Simulation summary

Crystal	System	Functional	Electronic density of states near the Fermi level (within about 0.2 eV) [states/eV per atom]	DOS spin polarization near E<sub>F</sub> [%]	max. atomic spin moment m<sub>s</sub> [Bohr magnetons]
K2CuO2	(110) film, about 11 Å thick (on the ordered crystal's own axes)	PBEsol	0.848	-99.84	0.408